Task: estimate the DFT (PBEsol) result for the point defect Al(Ge) in orthorhombic Ga2Co3Ge [Cmmm, orthorhombic] (1 in 4).
Answer: lattice constant a 4.028 Å, lattice constant b 12.09 Å, lattice constant c 2.838 Å, mean distance from the doped site to its 8 nearest neighbours 2.486 Å and change in volume per atom -0.613 %

Task: estimate the r2SCAN meta-GGA result for the point defect Ru(Si) in cubic Ni3Si [Pm-3m, cubic] (1 in 8).
Answer: lattice constant a 3.482 Å, mean distance from the doped site to its 12 nearest neighbours 2.499 Å and change in volume per atom 1.549 %

Q: What does r2SCAN meta-GGA give for the point defect N(O) (site 2 of 3) in monoclinic HfBaAs2O8 [C2/m, monoclinic] (1 in 24)?
A: The lattice constant a is 8.681 Å, the lattice constant b is 5.571 Å, the lattice constant c is 7.956 Å, the mean distance from the doped site to its nearest neighbour is 1.768 Å and the change in volume per atom is 1.078 %.

Q: What does r2SCAN meta-GGA give for the point defect Pb(Sn) in hexagonal Sn2PtTi6 [P-62m, hexagonal] (1 in 6)?
A: The lattice constant a is 7.559 Å, the lattice constant c is 3.314 Å, the mean distance from the doped site to its 9 nearest neighbours is 2.893 Å and the change in volume per atom is 0.552 %.

Q: What does r2SCAN meta-GGA give for the point defect Cu(Pt) in trigonal PtAs [P-3m1, trigonal] (1 in 18)?
A: The lattice constant a is 3.844 Å, the lattice constant c is 6.039 Å, the mean distance from the doped site to its 3 nearest neighbours is 2.402 Å and the change in volume per atom is -0.408 %.

Task: estimate the r2SCAN+D3(BJ) result for tetragonal Nb2Te [P4/nmm, tetragonal].
Answer: lattice constant a 3.472 Å, lattice constant c 10.62 Å, density 8.132 g/cm³, mean distance to the nearest neighbour 2.857 Å and mean spacing of the layers 10.62 Å

Task: estimate the DFT (PBEsol) result for triclinic Ga3NiCa3 [P-1, triclinic].
Answer: lattice constant a 4.113 Å, lattice constant b 5.864 Å and lattice constant c 13.99 Å

Q: What does DFT (PBEsol) give for the point defect C(As) (site 2 of 3) in triclinic In6N2PAs3 [P1, triclinic] (1 in 6)?
A: The lattice constant a is 3.879 Å, the lattice constant b is 7.030 Å, the lattice constant c is 10.47 Å, the mean distance from the doped site to its 4 nearest neighbours is 2.225 Å and the change in volume per atom is -4.733 %.

Task: estimate the r2SCAN meta-GGA result for tetragonal MgFe2MnN [P4/mmm, tetragonal].
Answer: lattice constant a 3.832 Å, lattice constant c 4.109 Å, density 5.639 g/cm³, mean distance to the nearest neighbour 2.103 Å and mean distance from Mg to its 12 nearest neighbours 2.776 Å

Q: What does r2SCAN meta-GGA give for Ti2Pd2Ni2InAl [P-4m2]?
A: The lattice constant a is 4.288 Å and the lattice constant c is 6.325 Å.

Q: What does r2SCAN meta-GGA give for the point defect As(S) (site 3 of 3) in orthorhombic SnHgCu2S4 [Pmn2_1, orthorhombic] (6.25% As)?
A: The lattice constant a is 7.897 Å, the lattice constant b is 6.734 Å, the lattice constant c is 6.470 Å, the mean distance from the doped site to its 4 nearest neighbours is 2.445 Å and the change in volume per atom is 0.811 %.

Q: What does r2SCAN meta-GGA give for Nb substituting for V in VIr2Co [P4/mmm] (1 in 8)?
A: The lattice constant a is 3.775 Å, the lattice constant c is 3.633 Å, the mean distance from the doped site to its 12 nearest neighbours is 2.676 Å and the change in volume per atom is 1.134 %.

Q: What does r2SCAN meta-GGA give for orthorhombic V2TiSi6 [C222, orthorhombic]?
A: The lattice constant a is 4.603 Å, the lattice constant b is 7.938 Å and the lattice constant c is 6.386 Å.

Task: estimate the r2SCAN meta-GGA result for monoclinic Cu2Sc5 [C2/c, monoclinic].
Answer: lattice constant a 8.914 Å, lattice constant b 14.35 Å and lattice constant c 6.239 Å

Task: estimate the r2SCAN meta-GGA result for As substituting for Te (site 5 of 7) in MgCd5HgTe7 [P1] (1 in 14).
Answer: lattice constant a 4.593 Å, lattice constant b 10.30 Å, lattice constant c 11.26 Å, mean distance from the doped site to its 4 nearest neighbours 2.599 Å and change in volume per atom -1.713 %

Q: What does r2SCAN meta-GGA give for monoclinic Al2InBP4 [C2, monoclinic]?
A: The lattice constant a is 7.656 Å, the lattice constant b is 10.75 Å and the lattice constant c is 3.783 Å.